Computed values

Co (#225), substitutional Cu impurity (Cu(Co)) | RPBE (remark: this method missed its lab check) | relaxation volume 1.0 Å³ | slope of the formation energy with tensile biaxial strain in the (111) plane -18 meV/% | slope of the formation energy with tensile strain under uniaxial stress along [100] -3 meV/%
alpha-Al₂O₃, N–N defect pair (N(O)–N(O)), charge +1, spin 1/2, about C1 symmetry, nucleus: O with 4 Al at 1.85 to 2.00 Å, 2.68 Å from the atom with the most spin | r2SCAN on HSE06 geometries (remark: in a test radical the isotropic part was over 25% off the all-electron value) | isotropic ¹⁷O hyperfine coupling a -10.2 MHz | axial ¹⁷O hyperfine coupling b (A∥ = a + 2b) -4.85 MHz
GaN (#186), ordered alloy with In substituting for 1 of 4 Ga atoms, wurtzite, charge-neutral Ga₃InN₄ supercell, space group P3m1, In occupying entire (0001) planes, uniaxial tension along [0001], other stress components relaxed | PBEsol (remark: not checked against measurements; earlier instabilities weren't tested) | ideal tensile strength (first peak of the true stress) 31.1 GPa | engineering tensile strain at the peak stress 14.3 % | change in the ideal tensile strength from the pure host's -7.3 %
bare Ru(0001) surface, surface Ru atom (bonded to 9 Ru, and to Cl of the adsorbate; level with the adsorbate-free surface's top heavy atom; one of 3 alike) beside reacted HfCp2Cl2 (split into C10H10ClHf (on Ru) and Cl (on Ru)), adsorbed at an areal density of 0.99/nm² | PBEsol ΔSCF on r2SCAN+rVV10 geometries (remark: its lab check passed, but had no case like this; other products may be lower) | core-level Ru 3d5/2 binding energy (from the Fermi level, calibrated to one measured line) 279.77 eV | core-level Ru 3d5/2 binding-energy shift (relative to the substrate's own line) -0.22 eV
non-crystalline InGaZnO₄ formed by cooling at 3 kelvin per picosecond, Ga atom (bonded to 4 O; to 5 O without the defect; 2.53 Å from the defect) at an O vacancy (charge +2; the missing O was bonded to 1 In, 2 Ga and 1 Zn; nearest metals In at 2.2 Å, Zn at 2.4 Å, Ga at 2.5 Å, Ga at 2.8 Å and In at 3.1 Å) | r2SCAN (remark: not checked against measurements; a learned potential made the glass; without the cell's charged background, about 0.2 eV higher per unit of positive charge; with the core hole its sign may differ) | initial-state Ga 1s binding-energy shift (relative to its element's mean in the defect-free film) -0.12 eV | initial-state Ga 1s binding-energy shift (relative to the same atom without the defect) -0.01 eV
amorphous 1:3:2 indium-gallium-zinc oxide, O atom (bonded to 1 In and 2 Ga; 2.70 Å from the defect) at interstitial H (charge -1; as H on metal; nearest metals In at 1.8 Å, Ga at 2.7 Å, Ga at 2.7 Å, Zn at 2.8 Å and Zn at 2.9 Å) | r2SCAN (remark: not checked against measurements; a learned potential made the glass; usually not the lowest form at this charge; without the cell's charged background, about 0.2 eV higher per unit of positive charge; with the core hole its sign may differ) | initial-state O 1s binding-energy shift (relative to its element's mean in the defect-free film) 0.15 eV | initial-state O 1s binding-energy shift (relative to the same atom without the defect) -0.11 eV
HfO₂ (polar orthorhombic Pca2₁) doped with Gd on 6.25% of the cation sublattice and charge-balanced by vacancies on 1.56% of O sites, no applied stress, one SQS realization with cell contents Hf₃₀Gd₂O₆₃ | r2SCAN+rVV10 | density 10.325 g/cm³ | effective polar phonon frequency 303 cm-1
amorphous SiO₂ with 4.1 OH/nm², tricarbonyl(trimethylenemethane)ruthenium adsorbed on a full inhibitor layer of pivalic acid (bound by tBuCOOH + OH* → C5H9O2* + H2O; 2.8 per nm²), less one molecule per cell,, A = 1.45 nm² per cell | r2SCAN+rVV10 (remark: not checked against measurements; one patch of a glass that a learned potential made; the slab has a lower form) | molecular adsorption energy (negative if bound) -0.72 eV
unsupported 5-cation-layer (111) slab cleaved from ferroelectric o-Hf₀.₅Zr₀.₅O₂ (Pca21), c-axis polarization, alternating hafnium and zirconium planes, uptake of 1 H₂O per face, negative face gaining 1 H⁺ from the positive face, both per 45 Å² cell | r2SCAN+rVV10 (remark: not checked against measurements) | polar displacement in the film's middle as a share of the bulk's (along the bulk's direction) 103 % | polar displacement of the cations relative to the anions in the film's middle (in-plane magnitude) 0.240 Å | polar displacement of the cations relative to the anions in the film's middle (toward the positive face) 0.177 Å
second transition state in the aqueous cleavage of the Si-O bond of Si(CH3)2(CH2OC(O)(C(CH3)(=CH2)))-OCH2CH3 by acid hydrolysis with H3O⁺, 3 further explicit waters, etchant at 1 mol/L, associative path; at this point: Si-O breaks and H transfer | B3LYP-D4/C-PCM | Si-O distance (bond to the leaving group) 2.659 Å | magnitude of the imaginary frequency 440 cm-1
W(CO)₆ on bare beta-Ga₂O₃(010), not dissociated, surface concentration 0.73E14 cm-2 | r2SCAN+rVV10 (remark: the surface is metastable, as it has a lower form) | deformation energy of the surface 1.87 eV | deformation energy of the adsorbate 1.99 eV | interaction energy of the deformed adsorbate and surface -5.59 eV | nonlocal dispersion term of the adsorption energy -0.65 eV
gaseous SnCl3(NSi2H6), name: trichloro(disilylamido)tin | binary-encounter-Bethe (BEB) theory on Hartree-Fock orbitals with an ωB97M-V threshold (remark: not checked against measurements) | peak total electron-impact ionization cross section 21.2 Å² | electron energy at the peak of the ionization cross section 69 eV